Calculated properties

Within HSE06, Si on Al's site next to Ti on Al's site in wurtzite AlN (P63mc) (charge +1, spin 1/2, about C1 symmetry, nucleus: N with 3 Al at 1.87 to 1.88 Å and 1 Ti at 2.06 Å, 2.06 Å from the atom with the most spin) is found to have a principal ¹⁴N hyperfine value (smallest in size) of -0.45 MHz, a principal ¹⁴N hyperfine value (middle in size) of -4.01 MHz, a principal ¹⁴N hyperfine value (largest in size) of -4.44 MHz and a core-polarization part of the isotropic ¹⁴N hyperfine coupling of -0.35 MHz.